| Crystal | Space group | Theory | Remark | Current spin polarization along the optimal direction [%] | Maximum altermagnetic splitting ΔE_max [eV] | Average altermagnetic (AM) splitting of opposite-spin bands [eV] |
|---|---|---|---|---|---|---|
| monoclinic FeTiO3F | No. 9 | r2SCAN+U | not an altermagnet, but too close in energy to one to be ranked | 0.00 | 0.00 | 0.000 |